a 3-atom Mg cluster on the hydroxylated m-HfO2 (-111) surface, with terminal and bridging OH coverages of 2.3 and 2.3 nm⁻² (minimum-energy configuration found, non-reacted with the surface) was studied in rev-vdW-DF2 (remark: the same calculation in r2SCAN+rVV10 missed its lab check; may include a change of the surface itself), where its single-atom removal energy, referenced to an isolated adatom on the surface equals 0.28 eV.